We ran r²SCAN+rVV10 on the etch step (*N)2ZrF2 + HF(g) → (*N)ZrF3 + *NH (HF breaking the Zr-N back bond; once the site has reacted with 1 HF; Zr in place of the reacting Si atom; the site also has a dative bond to *NH; the site also has a dative bond to *NH2) on β-Si3N4(0001) with 6.0 NH2 and 6.0 NH per nm² (1.50 nm² cell) (remark: the saddle covers only a later part of the step; the saddle may be that of another motion) and found that its zero-point correction to the activation barrier (from the start of the path) is -0.02 eV and its ZPE correction to E_TS (referenced to the separated reactants) is 0.09 eV.
We ran r²SCAN+rVV10 on the reaction SiH(NMe2)3 → SiH(NMe2)2* + NMe2* (dissociative adsorption) on bare α-quartz SiO2(0001), closed by siloxane bridges (1.44 nm² cell) and found that its ZPE(TS) − ZPE(adsorbed reactants) is 0.01 eV, its ΔZPE‡ relative to the separated reactants is 0.01 eV and its ΔZPE_ads (pre-reaction state) is 0.00 eV.
When the etch step F2(g) → F (on a further Ge) + F (on a further Si), with the surface's Si-Ge and Ge-F parted, and Ge-F formed (the first reaction of F2 near the Si-Si back bond of (*Si)SiF3; once the site has reacted with 2 F2) on Si0.5Ge0.5(100)-(2×1), with one F on each dimer atom (near the site: one Si atom starts bonded to Si at 2.34, Si at 2.36, Si at 2.38, Ge at 2.40 Å, 1.22 nm² cell) is calculated with r²SCAN+rVV10 (remark: one random arrangement of the alloy; the saddle may be that of another motion), the ZPVE correction to the activation barrier from the adsorbed state is -0.01 eV and the ZPE(TS) − ZPE(separated reactants) is 0.01 eV.
We ran r²SCAN+rVV10 on the reaction Si3H8(g) → Si3H7* + H* (dissociative adsorption) at the two atoms of one dimer (bare Si and bare Si) on otherwise chlorine-covered, 2×1-reconstructed (001) surface of silicon (lateral cell size 2.36 nm²) and found that its ZPE(TS) − ZPE(adsorbed reactants) is -0.02 eV, its ΔZPE‡ relative to the separated reactants is 0.01 eV, its ΔZPE_ads (pre-reaction state) is 0.03 eV and its ΔZPE of reaction from the separated reactants to the product is 0.05 eV.
When the reaction Bi(CH3)3(g) → Bi(CH3)2* + CH3* (dissociative adsorption) at the two atoms of one dimer (bare As and bare As) on bare (001) face of GaAs with the β-type centered (4×4) reconstruction (mid-block dimer, 1.28 nm² periodic cell) is calculated with r²SCAN+rVV10, the difference in zero-point energy between the transition state and the adsorbed state is -0.06 eV, the zero-point correction to E_TS, with the separated reactants as the zero of energy is -0.04 eV, the zero-point vibrational contribution to ΔE_ads in the pre-reaction state is 0.02 eV and the ΔZPE of reaction (separated reactants → product) is 0.05 eV.
When the reaction Ga(C2H5)3(g) → Ga(C2H5)2* + C2H5* (dissociative adsorption) at two bonded surface atoms (bare Ge and bare Ge) on Ge(110) surface with all other surface sites capped by H (lateral cell area of 1.36 nm²) is calculated with r²SCAN+rVV10, the difference in zero-point energy between the transition state and the adsorbed state is -0.03 eV, the zero-point correction to E_TS, with the separated reactants as the zero of energy is -0.03 eV, the zero-point vibrational contribution to ΔE_ads in the pre-reaction state is 0.00 eV and the ΔZPE of reaction (separated reactants → product) is 0.03 eV.
When the ligand transfer F* + SiCl4 → Cl* + SiFCl3, which hands Cl to the added Ga atom (originally bonded to 6 F) on GaF3(01-12) with a single extra GaF3 formula unit (A = 2.01 nm² per surface cell) is calculated with r²SCAN+rVV10, the ZPVE correction to the activation barrier from the adsorbed state is -0.02 eV, the ZPE(TS) − ZPE(separated reactants) is 0.01 eV and the change in zero-point energy on adsorption, before reaction is 0.02 eV.
When the reaction Ti(OiPr)4 → Ti(OiPr)3* + OiPr* (dissociative adsorption) on bare TiN(100) (1.16 nm² cell) is calculated with r²SCAN+rVV10 (remark: a structure isn't fully relaxed; crowded by its periodic images), the difference in zero-point energy between the transition state and the adsorbed state is -0.02 eV and the zero-point correction to E_TS, with the separated reactants as the zero of energy is -0.02 eV.
We ran r²SCAN+rVV10 on the etch step *TaOCl2 + *Cl → TaOCl3(g) (the Ta is an adatom, and takes Cl from the terrace) on Ta(110) with 4.9 Cl per nm² on its terrace (1.23 nm² cell) and found that its ΔZPE of the barrier is -0.01 eV and its ZPE correction to ΔE_r to the separated products is -0.01 eV.
We ran r²SCAN+rVV10 on the reaction NH2N(CH3)2(g) → NH2* + N(CH3)2* (dissociative adsorption; NH2 goes to the N rest atom and N(CH3)2 to the Ga adatom) at an adatom and the nearest rest atom (bare Ga and bare N) on 2×2 Ga adatom structure of clean GaN(000-1) (lateral cell area of 1.05 nm²) and found that its difference in zero-point energy between the transition state and the adsorbed state is -0.08 eV, its zero-point correction to E_TS, with the separated reactants as the zero of energy is 0.02 eV, its zero-point vibrational contribution to ΔE_ads in the pre-reaction state is 0.10 eV and its ΔZPE of reaction (separated reactants → product) is 0.02 eV.
When the etch step *InCl + HCl(g) → *InCl-Cl + H (on 1 As), where Cl is shared with In (HCl splitting its H-Cl bond; once the site has reacted with 1 HCl) on clean (110) facet of InAs (1.57 nm² slab model) is calculated with r²SCAN+rVV10 (remark: the molecule first splits at other atoms), the zero-point correction to the activation barrier (from an intermediate) is 0.00 eV and the ZPE correction to E_TS (referenced to the separated reactants) is 0.04 eV.
We ran r²SCAN+rVV10 on the reaction O-H* + O-Al(acac)2* → (O)2Al(acac)* + Hacac (later ligand exchange; following O-H* + Al(acac)3 → O-Al(acac)2* + Hacac; the grafted Al is bonded to one O and two OH of the surface) on α-Al2O3(0001) bearing 15.3 bridging OH per nm² (hydroxylated) (lateral cell size 1.37 nm²) and found that its zero-point energy correction to the activation energy is -0.03 eV and its ZPE correction to the reaction energy, to the separated products is -0.02 eV.